Formula; Space group; System; Functional; Remark; Result
Al6AsNSb4; P3m1; -; PET-OMAD-S (machine-learned potential); -; maximum zone-centre phonon frequency ω_max of the modelled cell 700.7 cm⁻¹
Mn2SSe; P3m1; -; PET-OMat-S (machine-learned potential); not the ground state; lowest optical phonon frequency at Γ (imaginary shown as negative) 60.58 cm⁻¹
GeSi11; Cm; -; PBE0; -; "calculated largest spacing between adjacent energy levels near the Fermi level 1.899 eV; calculated HOMO-LUMO energy gap ΔE_HL 1.899 eV"
Al4GeO8; C2/m; (001) surface, 22.8 Å film; rigid-ion Morse (force field); -; surface energy σ 2.4 J/m^2
PtIrPd2Ge2Si2; Pm; -; MACE-MPA-0 (machine-learned potential); -; "VRH shear modulus G 57.85 GPa; Young's modulus (Voigt–Reuss–Hill average) 153.9 GPa; maximum zone-centre phonon frequency ω_max of the modelled cell 330.4 cm⁻¹; mixing enthalpy with respect to Pm PtPd3Ge2Si2 and Pm PtIr3Ge2Si2 -1.143 meV atom⁻¹; polycrystalline Poisson's ratio ν (Hill average) 0.330; aggregate compressional wave velocity V_P 4.627 km/s"
HfCoNiSi2; I-4m2; (100) face, 3.7 Å film; GGA-PBEsol; -; DOS near E_F (about ±0.2 eV) 0.624 states/eV per atom
Hf4TiS2Se8; P3m1; -; r2SCAN+D3(BJ)-ATM; -; DOS near E_F (about ±0.4 eV) 0.084 states/eV per atom
FeRh2Sb; I4/mmm; (100) face, 8.1 Å film; MACE-MPA-0 (machine-learned potential); -; surface energy σ 1.5 J/m^2
SrHfCu10; P6/mmm; neutral Cu vacancy defect (VCu) (site 1 of 3), 36-atom cell, from the pure elements; GGA-PBEsol; -; formation energy 1.4 eV
TiTa2NbC4; P2/m; -; GGA-PBE; -; bulk modulus K 298 GPa
CuAu-type NaBi; -; neutral native Bi interstitial (Bi_i), 32-atom cell, Bi-rich; GGA-PBEsol; -; formation energy 2.0 eV
Ti2MoReS8; Pmm2; -; PBE+D3(BJ); -; DOS near E_F (about ±0.4 eV) 0.435 states/eV per atom